[rev-vdW-DF2] BN (space group P-6m2), +0.75% shear strain between [1-100] and [0001]: energy relative to the unstrained structure = 0.009 meV atom⁻¹, shear stress component = 0.047 GPa
[hybrid DFT (HSE06)] ordered Mg0.5Cd0.5S (space group P3m1), at 8 GPa: calculated E_gap = 3.55 eV
[GFN1-xTB (tight binding)] 2H-SiC (space group P63mc), +0.8% biaxial strain in the (10-10) plane: directional harmonic mean hole mass ⟨1/m_h*⟩⁻¹ = 1.036 m₀, energy relative to the unstrained structure = 2.049 meV atom⁻¹, average in-plane normal stress (+ tensile, − compressive) = 3.597 GPa [experiment: SiC (6H, P63mc): hole mass 1 m_e (p-type, Hall measurements)]
[PBE+D3] LiH2OCl (space group Cmcm), +0.75% biaxial strain in the (100) plane: conduction-band effective mass = 0.48 m₀
[DFT (PBE)] Hf2SnSiO8 (space group I-4m2), -1% biaxial strain in the (100) plane: cell volume per atom = 12.0 Å^3/atom
[PET-OMAD-S (machine-learned potential)] ordered Sn0.9Si0.1 (space group R3m): second-order elastic constant C44 = 16.07 GPa
[DFT (PBE)] Co2HfSi2 (space group I4/mmm), -1.5% biaxial strain in the (001) plane: cell volume per atom = 13.2 Å^3/atom
[DFT (PBEsol)] CoPdSbAs (space group Pmm2), -2.4% biaxial strain in the (001) plane: cell volume per atom = 16.3 Å^3/atom
[DFT (PBEsol)] NbCoAl (space group Amm2), +0.5% uniaxial strain along [010]: maximum first-shell bond length around niobium = 3.257 Å, average strain perpendicular to the loading direction = -0.110 %
[rigid-ion Morse (force field)] Zn3SiO5 (space group P4/nmm), +1% biaxial strain in the (001) plane: energy relative to the unstrained structure = 1.262 meV atom⁻¹, average in-plane normal stress (+ tensile, − compressive) = 1.911 GPa
[DFT (PBE)] SrPbZrSnO6 (space group Pm): average distance from the Sn site to its 5 nearest neighbors = 2.068 Å
[DFT (PBEsol)] Cu2MnN2 (space group P-3m1): density of states within about 0.2 eV of the Fermi energy = 0.280 states/eV per atom, spin polarization ratio near the Fermi energy = 38.73 %, maximum spin magnetic moment on a single atom = 2.294 μB
[PW91] InCoO3 (space group P63/mmc): ΔH_f = -1.23 eV per atom
[DFT (PBE)] NiSi (space group P63/mmc): density of states within about 0.2 eV of the Fermi energy = 0.447 states/eV per atom, average band velocity magnitude at E_F = 7.049 10⁵ m/s
[PET-MAD-S 1.6 (machine-learned potential)] In2GaP2Sb (space group P3m1): second-order elastic constant C44 = 24.82 GPa, isotropic Poisson ratio (VRH) = 0.296, empirical Vickers hardness estimate = 4.062 GPa, longitudinal acoustic velocity (polycrystalline average) = 4.300 km/s, aggregate shear-wave velocity V_S = 2.315 km/s, Debye characteristic temperature from elastic data = 257.6 K
[DFT (PBE)] SnSi5 (space group P3m1): lowest optical phonon frequency at Γ (imaginary shown as negative) = 67.76 1/cm